{"formula": "amorphous Si3N4 with 4.3 NH2/nm² and 4.3 NH/nm² vs amorphous SiO2 with 4.1 OH/nm²", "case": "initial uptake of MoCl5 after the inhibitor trimethoxy(propyl)silane (100 Pa; a full layer wherever it stays), precursor gas at 10 Pa", "xc": "transition-state theory on rev-vdW-DF2//r²SCAN+rVV10 (no better than guessing on published processes)", "remark": "this method missed its lab check on sticking probabilities; first steps on ideal surfaces, not a film's selectivity; one patch of a glass that a learned potential made; the slab has a lower form; this approach missed its lab check on selectivity; uptake on Si3N4 may be too high; uptake on SiO2 may be too low", "log10(R_Si3N4/R_SiO2) for uptake at 250 °C": 2.0, "log10(R_Si3N4/R_SiO2) for uptake at 400 °C": 2.0}